Simulation summary

Calculations on the (321) AgHf₆Hg surface [#200] with r²SCAN+rVV10 yield a surface energy of 2.24 J/m².

Calculations on Au₄Mg₇Pt₂₃ [#65] (temperature: 1200) with PET-MAD, by classical dynamics at 300 K yield a linear thermal expansion at 300 K in dynamics under a universal potential of 14.6 10⁻⁶/K.

With r²SCAN+rVV10, we obtain for AuCs₂ [#160] a barrier to sliding of 0.08 meV/Å² and a barrier to sliding, at the harder gap if there are two of 0.08 meV/Å².

Calculations on interstitial H in Be4TeSe3 [Pmm2] with r²SCAN+rVV10, against HSE06's band edges yield a defect's deepest level, from the nearer band edge of 0.94 eV, a defect's donor level, below the conduction-band bottom of 1.72 eV, a defect's acceptor level, above the valence-band top of 0.94 eV and a formation energy of interstitial H⁺ at the valence-band top of 1.48 eV.

With HSE06, we obtain for Mg₇Ni₄O₁₇V₄ [#2] a net moment of 0.00 μB per atom.

With HSE06, we obtain for Al₈C₇Zr [#166] a calculated band gap of 0.30 eV.

Calculations on MoSi₂Zr₂ [#127] with r²SCAN yield a net moment of 0.00 μB per atom.

Calculations on S₃₂V₁₇ [#1] with r²SCAN yield a net moment of 0.43 μB per atom.

With r²SCAN+D4, we obtain for AsO₆SbSi [#149] an energy of formation of -1.85 eV per atom.

Calculations on F₁₂Mo₂Zn [#148] with r²SCAN+U+rVV10 (remark: the magnetic order is undecided) yield a largest atomic moment of 0.50 μB, a magnetisation of 0.12 T and a lead of parallel spins over the best other order of 0.0 meV per magnetic atom.

With r²SCAN, we obtain for L10 HgPt an energy of formation of -0.01 eV per atom.

Calculations on BaPt₁₂ [#139] with r²SCAN yield a calculated band gap of 0.00 eV.